- monoclinic HfZrO₄(001) [ferroelectric hafnia (100)]/hexagonal ZnO(101̄0) junction, fit 2: r²SCAN+rVV10 work of separation 1.83 J/m², shortest distance across 1.96 Å, interface dipole 0.471 eV
- orthorhombic Sb₂Se₃(100)/cubic La₂O₃(110) junction: r²SCAN+rVV10 work of separation 0.606 J/m², shortest distance across 1.99 Å, interface dipole 1.92 eV